## Cl6 Hg1 Pt1 (C2/m), -3% uniaxial strain along [001]
vdW-DF results
strain-induced change in total energy: 2.020 meV/atom
tension-positive uniaxial stress: -0.813 GPa

## MoPd4 (R-3m), -0.75% biaxial strain in the (0001) plane
SevenNet-0 (machine-learned potential) results
strain-induced change in total energy: 1.746 meV/atom
average of the two in-plane principal stresses (tension taken as positive): -2.482 GPa

## MgHg3ZnTe5 (R3m), -2.4% uniaxial strain along [11-20]
PBEsol results
strain-induced change in total energy: 2.411 meV/atom
tension-positive uniaxial stress: -0.979 GPa

## zinc-blende magnesium telluride, +2% uniaxial strain along [110], other dimensions held
r2SCAN results
strain-induced change in total energy: 2.457 meV/atom
tension-positive uniaxial stress: 1.160 GPa

## B8 barium oxide, +2% biaxial strain in the (10-10) plane
r2SCAN results
strain-induced change in total energy: 6.225 meV/atom
average of the two in-plane principal stresses (tension taken as positive): 2.567 GPa

## Hf2 S1 Se5 Zr1 (P3m1), -1.5% uniaxial strain along [11-20]
r2SCAN+rVV10 results
strain-induced change in total energy: 2.175 meV/atom
tension-positive uniaxial stress: -1.886 GPa

## zinc-blende silicon carbide, +0.75% shear strain between [110] and [001]
PBEsol results
strain-induced change in total energy: 0.441 meV/atom
shearing stress: 1.828 GPa

## α-lithium iodate, -0.8% biaxial strain in the (0001) plane
SCAN+rVV10 results
strain-induced change in total energy: 0.963 meV/atom
average of the two in-plane principal stresses (tension taken as positive): -1.186 GPa

## SnGe (P-3m1), +1.6% biaxial strain in the (0001) plane
SevenNet-0 (machine-learned potential) results
strain-induced change in total energy: 2.213 meV/atom
average of the two in-plane principal stresses (tension taken as positive): 0.753 GPa

## Ag1 Au1 S1 (P2$_1$/m), +2% biaxial strain in the (100) plane, other dimensions held
rVV10 results
strain-induced change in total energy: 5.917 meV/atom
average of the two in-plane principal stresses (tension taken as positive): 1.935 GPa

## BeO (beryllium oxide) (P4$_2$/mnm), -1% uniaxial strain along [110]
PBEsol results
strain-induced change in total energy: 0.752 meV/atom
tension-positive uniaxial stress: -3.375 GPa

## ZnO2 (Pa-3), +1% biaxial strain in the (001) plane
PBEsol results
strain-induced change in total energy: 1.464 meV/atom
average of the two in-plane principal stresses (tension taken as positive): 2.380 GPa